Q: What does DFT (PBEsol) give for In5P3As2 (R3m) (+1.2% biaxial strain in the (0001) plane)?
A: The ΔE vs. the undeformed cell is 2.950 meV per atom and the average in-plane stress (tensile positive) is 1.471 GPa.